Simulation summary

r²SCAN+rVV10 gives the reaction Si-F + HF → Si-F + HF of one molecule with one Si-F bond in fluorosilicate glass (SiOF) with 7% F (modelled as Si36F8O68) (at one 1.59 Å bond picked for a low product, with the attacked Si bonded to 1 F and 3 O, and the leaving F to 1 Si) (remark: barely checked against measurements; the glass is a bond-switching model; probably about 0.2 eV too low, to judge by coupled cluster on molecules) a transition-state energy (relative to the free gas and the empty glass) of 1.14 eV and an activation barrier (from the molecule's lowest state beside the bond) of 1.62 eV.
r²SCAN-D4//ωB97X-D3(BJ) gives gaseous SbCl2(OEt) (name: dichloro(ethoxo)antimony) (remark: not checked against measurements) a vertical ionization energy of 9.93 eV, an adiabatic electron affinity of 1.53 eV and an anion vertical detachment energy of 3.14 eV.
DFT-r2SCAN predicts that the intrinsic stacking fault on (111) in GaP (space group F-43m) (in a short supercell) (remark: this method missed its lab check on alloys) has a fault energy of 47.0 mJ/m².
r²SCAN+rVV10//rev-vdW-DF2 gives the reaction Al(N(CH3)2)(CH3)* → Al(N(CH3)2)* + CH3* on Al-terminated Al3Ta(110) (remark: this method puts whole depositions too far uphill) a reaction energy (each species adsorbed separately) of 1.01 eV.
DFT-PBEsol predicts that the asymmetric 33.3° tilt grain boundary about [111], (-1 7 -6)/(-2 3 -1) in fcc Ir (remark: not checked against measurements) has a grain boundary energy of 2.1 J/m².
PBE0-D3(BJ) gives the gas-phase reaction SnMe3Br → SnMe2Br + Me a bond dissociation enthalpy at 298 K of 278.8 kJ/mol and a reaction entropy at 298 K and 1 bar of 165 J/(mol K).
B3LYP-D4/C-PCM with no outer waters predicts that the neutral complex [Co(C4H4O6)(H2O)3] in water (octahedral, quartet, ligand bound by 1 alcohol OH and 2 carboxyl O, protonated at alcohol O and coordinated alcohol O; ligand, in any protonation state: L-tartrate) has a bond length from Co to the ligand's carboxyl O of 2.067 Å, a bond length from Co to the ligand's alcohol OH of 2.171 Å, a shortest bond length from Co to water of 2.111 Å and a longest bond length from Co to water of 2.170 Å.
scalar-relativistic r²SCAN gives an isolated pair of neutral Na and Y atoms (lowest electronic state found, spin-unrestricted) an expectation value of S² (0.5 Å apart) of 0.00, an expectation value of S² (0.6 Å apart) of 2.00, an expectation value of S² (0.7 Å apart) of 2.00, an expectation value of S² (0.8 Å apart) of 2.14, an expectation value of S² (0.9 Å apart) of 2.18 and an expectation value of S² (1 Å apart) of 1.01.
DFT-r2SCAN predicts that an Na atom dissolved interstitially in amorphous Ta3N5 (charge state q = +1, arithmetic mean over cells) (remark: a learned potential made the glass) has a Bader charge of Na (at the transition state of migration) of 0.81 e, a net spin moment (at the transition state of migration) of 0 μB, a distance from Na to its nearest atom (at the transition state of migration) of 2.05 Å and a strain energy of the glass (at the transition state of migration) of 1.50 eV.
DFT-PBEsol predicts that P42/nmc tetragonal Hf0.5Zr0.5O2, Nd on 12.5% of cation sites, compensating O vacancies on 3.12% of O sites (relaxed lattice parameters and positions (zero stress), one Hf14Zr14Nd4O62 SQS, no configurational averaging) (remark: the same calculation in r2SCAN+rVV10 missed its lab check; the tetragonal cell is distorted, and is tetragonal only on average) has a mean static permittivity (at fixed strain) of 38.4, a lowest principal static permittivity (at fixed strain) of 27.2, a middle principal static permittivity (at fixed strain) of 38.6 and a highest principal static permittivity (at fixed strain) of 49.4.
ωB97X-D3(BJ) predicts that the gas-phase ligand exchange ScCp2Cl + AlH3 → ScHCp2 + AlH2Cl has a Sc-Cl distance (reacting bond in the first reactant) of 2.37 Å, a Sc-Cl Mayer bond order (reacting bond in the first reactant) of 1.00, a Hirshfeld charge on the Sc in the first reactant of 0.44 e, a Al-H distance (reacting bond in the second reactant) of 1.59 Å, a Al-H Mayer bond order (reacting bond in the second reactant) of 0.95 and a Hirshfeld charge on the Al in the second reactant of 0.49 e.
rev-vdW-DF2 on r²SCAN+rVV10 geometries predicts that the reaction Si-O + HF → Si-F + H-O of one molecule with one Si-O bond in densified non-crystalline SiO2 (one bond chosen as representative, 1.63 Å long, coordination 4 O at the attacked Si and 2 Si at the leaving O, angle at that O 148°) (remark: barely checked against measurements; the glass is a bond-switching model; probably about 0.2 eV too low, to judge by coupled cluster on molecules) has a transition-state energy (relative to the free gas and the empty glass) of 1.10 eV and an activation barrier (from the molecule's lowest state beside the bond) of 0.30 eV.